Calculations on C4 N4 Ni1 Zn1 (space group P4$_{2}$/mcm) (at a pressure of 3 GPa) with SCAN+rVV10 yield a mean electron mass of 1.59 m_e.